First-principles data

DFT-r2SCAN predicts that Mg4HfO6 (C2) has a mean atomic volume of 11 Å³ per atom.